DFT results

We ran HSEsol on triclinic Y7Li3Ge2S8 (P1) and found that its calculated band gap is 0.53 eV.
When Hf5Ge2Si3O20 (I-4) is calculated with r2SCAN, the enthalpy of formation is -3.15 eV per atom.
We ran r²SCAN+rVV10 on monoclinic Ga2In12MnMgLiAs16 (C2) and found that its shear modulus of elasticity is 26 GPa and its E is 68 GPa.
We ran r2SCAN on monoclinic ZrBe4N4 (P2/c) and found that its bulk elastic modulus is 210 GPa.
When cubic Pt6Mn2B (Fm-3m) is calculated with r2SCAN, the shear modulus of elasticity is 58 GPa and the E is 159 GPa.
When Co2NbGa (Fm-3m) is calculated with r2SCAN, the density is 8.96 g/cm3, the formation energy with respect to competing phases is -116 meV atom⁻¹, the cohesive energy is 5.03 eV per atom and the Fermi-level density of states is 0.20 per eV per atom.
When a neutral O vacancy in Ba2ZrO3 (Immm) is calculated with r2SCAN, the vacancy-induced change in total magnetic moment is 0.00 μB.
When WFeSi (Pnma) is calculated with r2SCAN, the enthalpy of formation is -0.17 eV per atom.
When monoclinic NbRbOBr4 (C2) is calculated with r²SCAN+rVV10, the density is 4.34 g/cm3, the formation energy with respect to competing phases is 2 meV atom⁻¹ and the cohesive energy is 4.05 eV per atom.
When trigonal YLa3O5Te (P3m1) is calculated with r2SCAN, the average volume per atom is 18.5 Å³/atom.
We ran HSE06 on NaHoTi2O6 (P21/m) (remark: 4f levels left out) and found that its calculated smallest direct gap is 3.91 eV and its calculated SOC-corrected band gap is 3.88 eV.
When orthorhombic Th2SrBaRb2Cs2O8 (Pma2) (carriers: holes) is calculated with HSE06, the smallest principal hole effective mass (HSE06) is 2.29 m₀, the HSE06 hole effective mass along the heaviest direction is 7.92 m₀, the assured hole density-of-states effective mass (HSE06) is 2.96 m₀, the p-type Fermi surface complexity factor calculated with the HSE06 hybrid functional is 0.8, the assured p-type complexity factor at the HSE06 level is 0.8 and the smallest HSE06 direct gap between the top two valence bands near the band edge is 0.01 eV.